Calculated properties

| formula | space group | system | functional | remark | result |
|---|---|---|---|---|---|
| wurtzite polymorph of ZnO | - | (0001) film at +2% biaxial strain, single domain | r2SCAN | not checked against measurements | piezoelectric constant e33 1.57 C/m²; piezoelectric constant e31 -0.47 C/m²; piezoelectric constant e15 -0.42 C/m²; piezoelectric constant e31,f of a clamped film -1.38 C/m² |
| MoO₂Cl₂ on p(2×1)-O/Mo(110), 0.5 ML O in threefold hollows | - | coverage 0.89 per nm², intact | RPA@PBEsol//r2SCAN+rVV10 | not checked against measurements; partly dissociated, with a bond stretched by over 18% | adsorption energy (negative if bound) -2.16 eV |
| diamond cubic Si | Fd-3m | Ga on Si's site next to Sn on Si's site, charge 0, spin 1/2, about C3v symmetry, nucleus: Si with 3 Si at 2.34 to 2.36 Å and 1 Ga at 2.36 Å, 3.94 Å from the atom with the most spin, mean of 3 alike | HSE06 | probably depends on the cell's size | net spin on the atom (in its Voronoi cell) 0.024 electrons; net p spin on the atom (in its PAW sphere) 0.009 electrons; net d spin on the atom (in its PAW sphere) 0.002 electrons |
| amorphous mixed oxide of indium, gallium and zinc in the atomic proportions 10:1:1 | - | O atom (bonded to 2 In, 1 Ga and 1 Zn at 1.83 to 2.22 Å), defect-free, quenched sample 2 | r2SCAN with semicore states | such values missed their lab check; a learned potential made the glass; the sign means little, as η is near 1 | quadrupole coupling C_Q of ¹⁷O -2.05 MHz |
| Ce-doped polar orthorhombic ZrO₂ (Pca2₁) with Ce on 6.25% of cation sites | - | (001) film at -1% biaxial strain, one quasi-random Zr30Ce2O64 cell, uniform polarization reversal with oxygen crossing the cation planes, through Pbcm | HSE06 on r2SCAN+rVV10 geometries | - | computed band gap (at the transition state) 4.0 eV |
| aqueous cleavage of the Si-H bond of SiH(SiH3)2-H (a cluster model of silicon) by HF with acetic acid | - | 3 further explicit waters, etchant at 1 mol/L, its parts already together, associative path | r2SCAN-D4/SMD//B3LYP-D4 | this method missed its lab check; the change with temperature is unreliable | log10 of the Eyring rate per bond in s⁻¹ (80 °C, 1 mol/L of preassociated etchant) -0.4 |
| m-zirconium oxide | - | O vacancy, on the O site with 4 Zr neighbours at a mean 2.21 Å, net spin 1 μB at charge +1 and 0 μB at charge 0, in a metastable form at charge +1 | DD-r2SCAN | the host also self-traps holes; such values missed their lab check | vertical emission energy if radiative (hole capture at charge 0) 3.19 eV; vertical photoionization energy (hole release from charge +1) 5.00 eV |
| Rh | Fm-3m | free-standing 3.08 nm thick (111) film, 14 atomic layers | r2SCAN | magnetic here, unlike the bulk, perhaps spuriously; functionals differ widely on its moments | largest atomic magnetic moment 0.28 μB; lowest atomic magnetic moment (negative if opposed to the largest) -0.07 μB; net sum of the atomic magnetic moments (per 14-atom cell) 0.64 μB |
| silicon(IV) oxide | - | lattice O atom given an initial recoil energy, α-quartz structure, bonded to 2 Si, 180-atom cell at 0 K, kicked along [0.1 0.09 -0.19 1], 54° from pointing at a bonded neighbour, on a line that passes 1.3 Å from the Si atom 1.0 Å ahead | r2SCAN molecular dynamics | this method missed its lab check in oxides | threshold displacement energy (for any lasting damage) 15.0 eV; threshold displacement energy (for a Frenkel pair, not necessarily of the struck atom) 15.0 eV |
| Cu (111), bare | - | tetrakis(dimethylamido)hafnium adsorbed on a full inhibitor layer of pyridine (bound by pyridine → C5H4N* + ½ H2; 4.7 per nm²), less one molecule per cell,, 1.48 nm² cell | transition-state theory on r2SCAN+rVV10 | not checked against measurements; with estimated vibrations | Arrhenius activation energy of molecular desorption (250 °C) 0.87 eV; log10 of the prefactor of molecular desorption in s⁻¹ (250 °C) 19.1; log10 of the rate constant of molecular desorption in s⁻¹ (150 °C) 8.7; log10 of the rate constant of molecular desorption in s⁻¹ (250 °C) 10.7; log10 of the rate constant of molecular desorption in s⁻¹ (350 °C) 12.0 |
| an isolated pair of neutral Mn and Br atoms | - | lowest electronic state found, spin-unrestricted | scalar-relativistic r2SCAN | - | net number of unpaired spins (0.25 Å apart) 2; net number of unpaired spins (0.3 Å apart) 2; net number of unpaired spins (0.35 Å apart) 2; net number of unpaired spins (0.4 Å apart) 2; net number of unpaired spins (0.45 Å apart) 2; net number of unpaired spins (0.5 Å apart) 2 |
| amorphous mixed oxide of indium, gallium and zinc in the atomic proportions 2:2:1 | - | Zn atom (bonded to 5 O; 3.77 Å from the defect) at interstitial H (charge -1; as a hydroxyl; nearest metals In at 2.5 Å, In at 2.7 Å, Ga at 2.8 Å, In at 2.8 Å and In at 2.9 Å) | LAK on r2SCAN geometries | such values missed their lab check; a learned potential made the glass; metals trap two of the electrons, and in HSE06 such forms are almost never as stable as charge +1 | quadrupole coupling C_Q of ⁶⁷Zn -30.0 MHz |
| Si dangling bond (backed by one Ge, one O and one Si) with added O near the interface of HfO2/SiO2 on Si0.75Ge0.25(001) strained to Si | - | 0.6 Å into the Si0.75Ge0.25 from interface 1, the upper (001) face of Si0.75Ge0.25 against SiO2 | HSE06 | one site in one model; the site was built around H, so may be tight; a lower structure may be missing; the passivant also bonds to other atoms; the defect moves or rebonds away from this site; not checked against measurements | binding energy (positive if bound) relative to a free O atom (charge +1 before and after) 6.09 eV; binding energy (positive if bound) relative to a free O atom (Fermi level at the VBM of Si0.75Ge0.25) 6.09 eV |
| gaseous SiMe3(OAc) | - | name: (acetato)trimethylsilane | B2GP-PLYP-D3(BJ)//ωB97X-D3(BJ) | not checked against measurements; the ion is at best metastable | adiabatic electron affinity -1.01 eV; anion vertical detachment energy 1.18 eV |
| single tantalum atom on the TiN(111) surface capped by a full NH monolayer at the lattice sites of the next nitrogen layer | - | - | r2SCAN+rVV10 | this method missed its lab check on barriers; the adatom is metastable, as it's lower once it enters or rearranges the surface; it may sink or react before it hops; it has partly or wholly broken a bond of the surface; an idealized termination | hopping diffusion barrier in the second easiest direction 1.720 eV |
| gas-phase dissociative ionization e⁻ + Se(vinyl)Cl → Se(vinyl)⁺ (rearranged) + Cl + 2 e⁻ | - | - | PBE0-D3(BJ)//ωB97X-D3(BJ) | not checked against measurements; a ground state's spin is unsure | thermochemical threshold energy at 0 K 11.06 eV |